First-principles data

r2SCAN run on glassy InGaZnO₄, Ga atom (bonded to 4 O; to 5 O without the defect; 3.53 Å from the defect) at an O vacancy holding two H (charge +2; as one H on metal and a hydroxyl; the missing O was bonded to 3 In and 1 Zn; nearest metals Zn at 1.7 Å, In at 2.2 Å, In at 2.3 Å, In at 2.5 Å and Zn at 3.0 Å) (remark: not checked against measurements; a learned potential made the glass; without the cell's charged background, about 0.2 eV higher per unit of positive charge; with the core hole its sign may differ) finished: Ga 1s binding energy shift without final-state effects, relative to the Ga average in the defect-free film = 0.39 eV, ΔEB(Ga 1s, initial state) with respect to the same site in the defect-free cell = 0.28 eV